Calculated properties

Crystal & Symmetry & System & Functional & Remark & Result & lab value \\
\hline
Cr$_4$ZnFeO$_8$ & Cm, #8 & - & PBE+U & - & largest spin moment on one atom 3.720 μB & - \\
MnLa$_2$BaO$_5$ & I4/mcm, #140 & - & DFT (r2SCAN) & - & largest spin moment on one atom 4.300 μB & - \\
In$_2$FeCa$_2$O$_6$ & C2/m, #12 & - & PBE+U & - & largest spin moment on one atom 4.160 μB & - \\
CsK2Ni2F7 & I4/mmm & - & DFT (r2SCAN) & - & largest spin moment on one atom 1.740 μB & - \\
CoTe (cobalt(II) telluride) & P6$_3$/mmc, #194 & cell parameters taken from CrTe & DFT (r2SCAN) & doubtful & largest spin moment on one atom 2.022 μB & - \\
MnBr$_2$ (manganese(II) bromide) & P$\bar{3}$m1, #164 & - & LAK & not the ground state & largest spin moment on one atom 4.522 μB & ordered moment 5 μB (CdI2 type, for Mn) \\
Fe6NbPb4O16 & C2 & - & PBE+U & - & largest spin moment on one atom 4.190 μB & - \\
Ti$_3$WO$_8$ & C222, #21 & -3% biaxial strain parallel to (010) & DFT (PBEsol) & - & largest spin moment on one atom 0.494 μB; energy relative to the unstrained cell 16.19 meV/atom; mean in-plane stress, positive in tension -7.262 GPa & - \\
Nb$_2$Mn$_2$SrO$_9$ & Cmc2$_1$, #36 & - & PBE+U & - & largest spin moment on one atom 3.950 μB & - \\
HCrO$_2$ & I4/m, #87 & - & DFT (r2SCAN) & - & largest spin moment on one atom 2.902 μB; energy relative to the Cmcm structure 52.08 meV/atom & - \\
SrCr2Nb2O9 & Cmc21 & - & PBE+U & - & largest spin moment on one atom 2.980 μB & - \\
Co$_2$Sb$_2$O$_7$ & Fd$\bar{3}$m, #227 & - & PBE+U & - & largest spin moment on one atom 2.770 μB & - \\
Ga$_2$Ni$_2$FeLu$_{12}$ & I4/mmm, #139 & - & DFT (PBE) & - & largest spin moment on one atom 0.000 μB & - \\
VCuTl$_2$O$_4$ & P2$_1$, #4 & - & PBE+U & - & largest spin moment on one atom 0.000 μB & - \\
NaMnTaO5 & C2/c & - & PBE+U & - & largest spin moment on one atom 3.020 μB & - \\
BiFeSr$_2$O$_6$ & Fm$\bar{3}$m, #225 & - & AM05 & not the ground state & largest spin moment on one atom 2.246 μB & - \\